Simulation summary

Formula; Symmetry; Case; Method; Remark; Result
KRb5Ag2Br4; C2/m; -2.25% uniaxial strain along [100]; DFT-r2SCAN; -; "energy difference ΔE with respect to the unstrained lattice 0.729 meV per atom; applied uniaxial stress (σ > 0 for tension) -0.237 GPa"
Cu2GeSe3; Cmc21; -0.5% biaxial strain in the (010) plane; DFT-r2SCAN; -; "energy difference ΔE with respect to the unstrained lattice 0.483 meV per atom; avg. in-plane stress (+ = tension) -0.620 GPa"
In4Al2P3Sb2As; R3; -0.75% biaxial strain in the (10-10) plane; DFT-r2SCAN; -; "energy difference ΔE with respect to the unstrained lattice 1.177 meV per atom; avg. in-plane stress (+ = tension) -0.918 GPa"
Ti2N2S; #36; +2% uniaxial strain along [001], other dimensions held; DFT-PBEsol; -; "energy difference ΔE with respect to the unstrained lattice 1.792 meV per atom; applied uniaxial stress (σ > 0 for tension) 1.666 GPa"
t-ZrO2; -; +2.25% shear strain between [100] and [001]; rigid-ion Morse (force field); doubtful; "energy difference ΔE with respect to the unstrained lattice 1.932 meV per atom; shearing stress (τ) 2.492 GPa"
RhCo7; #225; +3% biaxial strain in the (001) plane; PET-OMat-S (machine-learned potential); -; "energy difference ΔE with respect to the unstrained lattice 11.85 meV per atom; avg. in-plane stress (+ = tension) 5.191 GPa"
L12 TiPd3; -; +1.2% biaxial strain in the (111) plane; optB88-vdW; -; "energy difference ΔE with respect to the unstrained lattice 4.850 meV per atom; avg. in-plane stress (+ = tension) 4.006 GPa"
Zr3MoRu2Si3; #38; -0.5% uniaxial strain along [001]; DFT-PBEsol; -; "energy difference ΔE with respect to the unstrained lattice 0.394 meV per atom; applied uniaxial stress (σ > 0 for tension) -1.375 GPa"
HfNbCGe; #164; +1.2% biaxial strain in the (11-20) plane; PET-OMat-S (machine-learned potential); -; "energy difference ΔE with respect to the unstrained lattice 4.739 meV per atom; avg. in-plane stress (+ = tension) 4.033 GPa"
Bi2SbTe3; #164; -4.5% uniaxial strain along [0001], other dimensions held; vdW-DF3-opt1; doubtful; energy difference ΔE with respect to the unstrained lattice 13.77 meV per atom
Ag9Cu; #12; -1% uniaxial strain along [001]; EAM (force field); -; "energy difference ΔE with respect to the unstrained lattice 0.447 meV per atom; applied uniaxial stress (σ > 0 for tension) -0.887 GPa"
BaVO3; Pm-3m; +3% uniaxial strain along [111], other dimensions held; MACE-MPA-0 (machine-learned potential); -; "energy difference ΔE with respect to the unstrained lattice 9.956 meV per atom; applied uniaxial stress (σ > 0 for tension) 7.902 GPa"
Ge7Si; P-4m2; -1% uniaxial strain along [100]; PET-OMAD-S (machine-learned potential); -; "energy difference ΔE with respect to the unstrained lattice 0.763 meV per atom; applied uniaxial stress (σ > 0 for tension) -1.107 GPa"
orthorhombic CsPbBr3; #62; -2.4% uniaxial strain along [010]; MACE-MPA-0 (machine-learned potential); -; "energy difference ΔE with respect to the unstrained lattice 1.336 meV per atom; applied uniaxial stress (σ > 0 for tension) -0.431 GPa"
CrMoCN; #156; -1% biaxial strain in the (0001) plane; SevenNet-l3i5 (machine-learned potential); -; "energy difference ΔE with respect to the unstrained lattice 4.060 meV per atom; avg. in-plane stress (+ = tension) -6.836 GPa"
pyrite-type GeN2; -; -1% biaxial strain in the (001) plane; PET-OMAD-S (machine-learned potential); -; "energy difference ΔE with respect to the unstrained lattice 3.100 meV per atom; avg. in-plane stress (+ = tension) -5.866 GPa"